compound & symmetry & functional & ε$_∞$ (r2SCAN) & lab value \\
\hline
AgC$_2$N$_3$ & P3$_1$21 & DFT (r2SCAN) & 3.85 & - \\
2H-AlN & - & DFT (r2SCAN) & 4.20 & electronic permittivity = 4.6 \\
Bi$_2$W$_3$O$_{10}$(TeO$_3$)$_2$ & C2/c & DFT (r2SCAN) & 5.41 & - \\
InV3O9 & C2/c & DFT (r2SCAN) & 3.45 & - \\
MgSb$_4$O$_8$ & P-1 & DFT (r2SCAN) & 5.45 & - \\
CdZn$_3$Se$_4$ & I-42m & DFT (r2SCAN) & 6.45 & - \\
alpha-Si3N4 & P31c & DFT (r2SCAN) & 4.01 & Si3N4 (phase not stated): electronic permittivity = 4 \\
Ag$_2$CdGeTe$_2$Se$_2$ & C2 & DFT (r2SCAN) & 10.45 & - \\
Cd5Se4S & P3m1 & DFT (r2SCAN) & 6.19 & - \\
Ca$_6$TiO$_8$ & Fm-3m & DFT (r2SCAN) & 3.58 & - \\
MgSc2Te4 & Fd-3m & DFT (r2SCAN) & 8.34 & - \\
Pb$_2$HfTiO$_6$ & I4mm & DFT (r2SCAN) & 5.98 & - \\